DFT results

crystal; space group; system; functional; remark; result
F_i in a-In-Ga-Zn-O (In:Ga:Zn = 1:2:1); -; averaged over sites, E_F = CBM, ½F2 reference; HSE06 (relaxed in HSE06); "a learned potential made the glass; not checked against measurements"; charged-state formation energy (q = -1) -3.25 eV
SiC (silicon carbide); P63mc; Hf_Si at the (4,4) quadruple Shockley stacking fault (4SSF) on (0001), polytype: 4H, Zhdanov order: towards the Si face, charge: 0, reference: same defect at the cubic site in bulk; PBEsol on rescaled r2SCAN geometries (VASP); not checked against measurements; "segregation energy E_seg (negative if favourable) in locally hexagonal stacking, 0.9 Å from the fault centre on the anion-face side 0.200 eV; site energy at 1.6 Å from the fault center toward the cation face (cubic stacking) 0.010 eV"